crystal; space group; case; theory; remark; E_surf [J/m2]
AuCu5; P-62m; (10-10) surface, 15.6 Å film; EAM (force field); -; 1.56
FeNbP (0 1 0) surface; Pnma; 3.6 Å thick film; DFT-PBEsol; -; 2.92
B19′ TiNi (0 0 1) surface; -; 18.6 Å thick film; hybrid DFT (HSE06); doubtful: it includes the strain energy of another functional's geometry; 1.90
AlCsSe2 (0 0 1) surface; C2/c; 22.2 Å thick film; HSEsol; doubtful: it includes the strain energy of another functional's geometry; 0.45
InAgAuCa (1 1 0) surface; F-43m; 9.8 Å thick film; DFT (r2SCAN); -; 0.70
Zn2Cu2Ca (1 0 0) surface; I4/mmm; 8.2 Å thick film; BLYP; doubtful: it includes the strain energy of another functional's geometry; 0.93
Ag2CuAl2; R3m; (11-20) surface, 7.1 Å film; DFT-PBEsol; -; 1.21
ZnLi2Si (1 1 0) surface; F-43m; 4.2 Å thick film; SevenNet-l3i5 (machine-learned potential); -; 0.45
Pd4Sc2LaMg (11-20) surface; R-3m; 6.8 Å thick film; DFT (r2SCAN); -; 1.21
Sn3InAg (1 1 0) surface; C2/m; 12.7 Å thick film; PET-MAD-S 1.6 (machine-learned potential); -; 0.46
K4BeP2; R-3m; (11-20) surface, 13.8 Å film; DFT (r2SCAN); -; 0.37
TaNi; P4/nmm; (001) surface, 11.5 Å film; hybrid DFT (HSE06); doubtful: it includes the strain energy of another functional's geometry; 3.64
Al2CrNb3C2 (11-20) surface; P3m1; 6.1 Å thick film; hybrid DFT (HSE06); doubtful: it includes the strain energy of another functional's geometry; 2.41
PdIrHf2 (0 0 1) surface; C2/m; 13.3 Å thick film; SevenNet-0 (machine-learned potential); -; 1.50
Ta2TiGe6 (0 0 1) surface; C222; 20.2 Å thick film; DFT (r2SCAN); -; 2.02
ZnBe2Te3 (0 1 0) surface; Cc; 18.3 Å thick film; mBEEF; doubtful: it includes the strain energy of another functional's geometry; 0.35
BaAu5; P6/mmm; (10-10) surface, 4.0 Å film; DFT-PBEsol; -; 1.12
cesium hexafluoroaurate (CsAuF6); R-3m; (11-20) slab, 16.1 Å thick film; vdW-DF3-opt1; doubtful: it includes the strain energy of another functional's geometry; 0.14
tetragonal germanium phosphide (1 1 0) surface; -; 7.5 Å thick film; DFT (LDA); doubtful: it includes the strain energy of another functional's geometry; 0.76
Ag2Pt3 (10-11) surface; R-3m; 9.6 Å thick film; vdW-DF-C09; doubtful: it includes the strain energy of another functional's geometry; 2.14
Sn8AgAu6 (10-11) surface; R-3; 13.1 Å thick film; DFT (r2SCAN); -; 0.42
ZrSc5P6 (0 1 0) surface; C2/m; 5.6 Å thick film; hybrid DFT (HSE06); doubtful: it includes the strain energy of another functional's geometry; 1.74
Ti3Se4 (0 1 0) surface; C2/m; 8.7 Å thick film; PET-MAD-S 1.6 (machine-learned potential); -; 0.74
Sn2Ag4Ba3 (0 0 1) surface; C2/m; 9.3 Å thick film; PET-OMat-S (machine-learned potential); -; 0.36